First-principles data

Within DFT-r2SCAN, NiPd4Pt in C2/m is found to have a field gradient Vzz (Pt) of 1.68 ×10²¹ V/m² and a field gradient's asymmetry (Pt) of 0.16.

Within r²SCAN+rVV10, the rubidium lanthanum gold sulfide RbLa₂AuS₄ in Cmcm, no. 63 is found to have a field gradient Vzz (Au) of -8.47 ×10²¹ V/m², a field gradient's asymmetry (Au) of 0.66, a quadrupole coupling size (Au) of 112 MHz and a highest NQR line (Au) of 59.9 MHz.

Within DFT-r2SCAN, Y2CuAuO4 in P-6m2 is found to have a field gradient Vzz (Au) of -36.7 ×10²¹ V/m², a field gradient's asymmetry (Au) of 0.00, a quadrupole coupling size (Au) of 485 MHz and a highest NQR line (Au) of 243 MHz.

The point defect V_Al⁰ in L21 Pd₂HfAl (aluminum chemical potential at its upper limit) was studied in DFT-r2SCAN (remark: ends as Pd on Al's site beside a vacancy of Pd), where its change of net moment equals 0.0 μB.

the rubidium platinum sulfide Rb₂Pt₃S₄ in Fmmm, no. 69 was studied in r²SCAN+rVV10, where its rms displacement at 298 K (S, a) equals 0.134 Å, its rms displacement at 298 K (S, b) equals 0.122 Å and its rms displacement at 298 K (S, c) equals 0.124 Å.

La3Ni2O6 in I4/mmm was studied in r²SCAN+U, where its electrons per atom (filled shells, O 2p) equals 4.9 and its band centre from the valence band top (filled shells, O 2p) equals -2.46 eV.

Within DFT-r2SCAN, Ba₈IrPt₂Au intermetallic in Cmmm, no. 65 is found to have a field gradient Vzz (Ir) of 1.58 ×10²¹ V/m², a field gradient's asymmetry (Ir) of 0.53, a quadrupole coupling size (Ir) of 31.1 MHz, a highest NQR line (Ir) of 16.3 MHz, a field gradient Vzz (Pt) of 5.77 ×10²¹ V/m² and a field gradient's asymmetry (Pt) of 0.76.

Within DFT-r2SCAN, GdNb2O6 in P-1 is found to have an other spins edge below the valence band top of 4.10 eV and an other spins edge above the conduction band bottom of 0.12 eV.

Within r²SCAN+rVV10, the 193Ir Mössbauer parameters of Sr₆RhIr intermetallic in Amm2, no. 38 is found to have a quadrupole splitting (Ir) of -0.82 mm/s, a field gradient Vzz (Ir) of -5.11 ×10²¹ V/m² and a field gradient's asymmetry (Ir) of 0.48.

the copper zinc tin sulfide Cu₂ZnSnS₄ in I4̄, no. 82 (at the r2SCAN geometry) was studied in G₀W₀@PBE, where its calculated band gap equals 1.00 eV.

Within r²SCAN+SOC, CrFe3Rh12 in P4/mmm is found to have a magnetic anisotropy constant of 0.53 MJ/m³, a magnetic anisotropy energy of 0.18 meV per magnetic atom, a magnetic anisotropy field of 2.3 T, a magnetic hardness parameter of 1.38 and a bound on the energy product of 69 kJ/m³.

Within DFT-r2SCAN, the lanthanum hafnium platinum germanide La₂HfPt₃Ge₄ in P4̄m2, no. 115 is found to have an elastic constant (C44) of 18.3 GPa.

the iridium germanide IrGe₂ in Pnnm, no. 58 was studied in DFT-r2SCAN, where its field gradient Vzz (Ir) equals -14.1 ×10²¹ V/m², its field gradient's asymmetry (Ir) equals 0.72, its quadrupole coupling size (Ir) equals 279 MHz and its highest NQR line (Ir) equals 151 MHz.

Within r²SCAN+rVV10, the 197Au Mössbauer parameters of Au(NO₂)(NO₃)₄ in P2₁/c, no. 14 is found to have a quadrupole splitting (Au) of 0.81 mm/s, a field gradient Vzz (Au) of 6.96 ×10²¹ V/m² and a field gradient's asymmetry (Au) of 0.77.

the manganese iron iridium silicide MnFeIrSi in F4̄3m, no. 216 was studied in r²SCAN+SOC, where its orbital moments (spins along [1 −1 1], Mn) equals 0.038 μB and its orbital moments (spins along [110], Mn) equals 0.045 μB.

LaAuIn₄ intermetallic in Cmcm, no. 63 was studied in DFT-r2SCAN, where its quadrupole coupling size (Au) equals 31.1 MHz and its highest NQR line (Au) equals 16.0 MHz.

The 197Au Mössbauer parameters of PdCu₆Au intermetallic in P4/mmm, no. 123 was studied in DFT-r2SCAN, where its quadrupole splitting (Au) equals -0.18 mm/s, its field gradient Vzz (Au) equals -1.67 ×10²¹ V/m² and its field gradient's asymmetry (Au) equals 0.00.

Within DFT-r2SCAN, Ir2CuB2 in I4/mmm is found to have a field gradient Vzz (Ir) of -0.32 ×10²¹ V/m², a field gradient's asymmetry (Ir) of 0.00, a quadrupole coupling size (Ir) of 6.25 MHz and a highest NQR line (Ir) of 3.13 MHz.

Within r²SCAN with HSE06 band edges, the point defect F_O in strontium hafnium oxide Sr₂Hf₃O₈ in C2/m, no. 12 (Wyckoff site 8j, x = 0.1, y = 0.22, z = 0.89, optimal growth conditions for forming the defect) (remark: further charges may be stable) is found to have a formation energy with Fermi level in mid gap of -0.95 eV.

Within DFT-r2SCAN, the barium copper oxide Ba₃Cu₂O₆ in I4/mmm, no. 139 is found to have a Curie Weiss temperature of -190 K.

The 197Au Mössbauer parameters of silver gold aluminum telluride AgAuAl₂Te₄ in I4̄, no. 82 was studied in r²SCAN+rVV10, where its quadrupole splitting (Au) equals 0.47 mm/s, its field gradient Vzz (Au) equals 4.44 ×10²¹ V/m² and its field gradient's asymmetry (Au) equals 0.00.

Within r²SCAN+rVV10 and r²SCAN, NH₄Al(BH₄)₄ in Fddd, no. 70 is found to have an electron polaron mass of 5.1 m_e.

The point defect Mg_Ba in barium magnesium phosphide BaMg₂P₂ in P3̄m1, no. 164 (at the chemical potential limit most favorable to the defect) was studied in r²SCAN+rVV10 with HSE06 band edges (remark: further charges may be stable), where its formation energy with Fermi level at valence band top (charge +4) equals 1.74 eV, its formation energy with Fermi level at valence band top (charge +3) equals 1.08 eV and its formation energy with Fermi level at valence band top (charge +2) equals 0.88 eV.

The 197Au Mössbauer parameters of FePd₂Au₂ intermetallic in I4/mmm, no. 139 was studied in DFT-r2SCAN, where its quadrupole splitting (Au) equals 0.10 mm/s, its field gradient Vzz (Au) equals 0.95 ×10²¹ V/m² and its field gradient's asymmetry (Au) equals 0.00.